Relaxed structures from a DFT study of gaseous Mo(C2Me2)(CO)5; name: (2-butyne)pentacarbonylmolybdenum

They can include metastable forms and fragments. An ion may have rearranged or come apart. Learned potentials proposed many of the starting structures.

The neutral form of Mo(C2Me2)(CO)5 (9 C, 6 H, 1 Mo and 5 O atoms, singlet), relaxed in ωB97X-D3(BJ):
21
pbc="F F F"
Mo 0.236 -1.028 -0.081
C 0.004 1.957 -1.835
C -0.178 1.36 -0.499
C -0.416 1.21 0.701
C -0.794 1.46 2.105
H -0.682 1.507 -2.567
H 1.031 1.809 -2.199
H -0.197 3.038 -1.787
H -1.084 2.516 2.227
H -1.642 0.829 2.407
H 0.044 1.248 2.785
C -0.766 -1.19 -1.865
O -1.313 -1.323 -2.859
C -1.494 -1.536 0.9
O -2.449 -1.847 1.445
C 1.981 -0.583 -1.065
O 2.959 -0.364 -1.616
C 0.68 -2.961 -0.232
O 0.937 -4.078 -0.317
C 1.275 -0.999 1.687
O 1.867 -1.024 2.664

The cation of Mo(C2Me2)(CO)5 (9 C, 6 H, 1 Mo and 5 O atoms, charge +1, doublet), relaxed in ωB97X-D3(BJ):
21
pbc="F F F"
Mo 0.235 -1.023 -0.083
C -0.797 1.804 -1.726
C -0.362 1.022 -0.541
C -0.096 0.982 0.704
C -0.003 1.682 2.009
H -1.716 1.385 -2.161
H -0.023 1.798 -2.509
H -0.99 2.846 -1.433
H -0.291 2.737 1.887
H -0.669 1.221 2.754
H 1.022 1.642 2.407
C -0.18 -1.083 -2.117
O -0.411 -1.095 -3.225
C -1.787 -1.526 0.346
O -2.863 -1.775 0.575
C 2.259 -0.532 -0.514
O 3.329 -0.256 -0.742
C 0.715 -3.119 -0.252
O 0.965 -4.214 -0.34
C 0.706 -1.208 1.932
O 0.958 -1.289 3.032

The anion of Mo(C2Me2)(CO)5 (9 C, 6 H, 1 Mo and 5 O atoms, charge -1, doublet), relaxed in ωB97X-D3(BJ):
21
pbc="F F F"
Mo 0.326 -1.448 -0.123
C 0.039 2.182 -1.839
C -0.305 2.043 -0.42
C -0.58 1.885 0.749
C -0.9 1.642 2.16
H -0.594 1.523 -2.453
H 1.086 1.888 -2.009
H -0.095 3.22 -2.185
H -1.237 2.564 2.659
H -1.695 0.885 2.246
H -0.017 1.256 2.692
C -0.748 -1.384 -1.842
O -1.359 -1.343 -2.829
C -1.387 -1.75 0.921
O -2.364 -1.92 1.524
C 1.961 -0.819 -1.147
O 2.89 -0.459 -1.742
C 0.762 -3.329 -0.265
O 1.025 -4.46 -0.35
C 1.318 -1.169 1.624
O 1.876 -1.006 2.629
